Calculated properties

* Ni₃PdCo₂As₃ [Amm2, No. 38]: DFT-r2SCAN mean nearest-neighbour (NN) distance of palladium for a coordination number of 11 2.664 Å